First-principles data

[PBEsol] (101) surface of α-cristobalite SiO2 with 4.9 Q³ silanols/nm², band of the Si-O stretch of OH bonded to Hf and Si (one mode per cell) at the reacting site after the step Hf-O-H* + AlMe3 → Hf-O-AlMe2* + CH4 (earlier: HfCl4 binds at O-H and loses Cl as HCl, then H2O replaces the grafted group's Cl with OH, releasing HCl (three times)), simulation cell of 1.6 nm² (remark: the product may have lower forms): average length of the stretching bonds = 1.692 Å
[r2SCAN+rVV10] amorphous InGaZnO4 surface model (OH coverage = 6.9 nm⁻²), band of the Ga-O stretch of OH bonded to Ga (mixed with the rock of CH3 bonded to Ga; the higher in wavenumber of 2 such; one mode per cell) at the reacting site before the step O-GaMe2* + H2O → O-GaMe(OH)* + CH4 (earlier: GaMe3 binds at O-H and loses Me as CH4), simulation cell of 1.2 nm² (remark: one small patch, and a learned potential made the glass): average length of the stretching bonds = 1.784 Å, Cartesian IFC between the bonded atoms in the bond direction = 20.3 eV/Å², participation of the named motion in the band = 60 %
[PBEsol] hydroxylated m-HfO2(001) surface at a bridging OH coverage of 7.6 nm⁻², band of the antisymmetric Hf-O stretch of O bonded to three Hf (the 3rd highest in wavenumber of 3 such; one mode per cell) at the reacting site before the step O-H* + (O)2HfCl2* → (O)3HfCl* + HCl (earlier: HfCl4 binds at O-H and loses Cl as HCl, then the grafted group loses Cl as HCl to another O-H; one surface proton had also moved), simulation cell of 1.1 nm²: average length of the stretching bonds = 1.999 Å
[r2SCAN+rVV10] bare ruthenium (0001) substrate, band of the O-C stretch of CH3 bonded to O (one mode per cell) at the reacting site before the step OMe* → O* + CH3* (earlier: OMe is adsorbed alone), simulation cell of 1.0 nm²: average length of the stretching bonds = 1.432 Å, Cartesian IFC between the bonded atoms in the bond direction = 17.1 eV/Å²
[rev-vdW-DF2] β-Si3N4(10-10) with 4.5 NH2 and 4.5 NH per nm², band of the symmetric N-H stretch of NH2 bonded to Si (one mode per cell) at the reacting site after the step N-H* + Hf(NMe2)4 → N-Hf(NMe2)3* + HNMe2, 1.3 nm² cell (remark: the product may have lower forms): average length of the stretching bonds = 1.020 Å
[PBEsol] bare molybdenum (110) substrate, band of the antisymmetric W-F stretch of F bonded to Mo and W (the higher in wavenumber of 2 such; one mode per cell) at the reacting site before the step WF4* → WF3* + F* (earlier: WF6 dissociates at its bond to F, then the fragment gives F to the face), simulation cell of 1.1 nm²: average length of the stretching bonds = 1.961 Å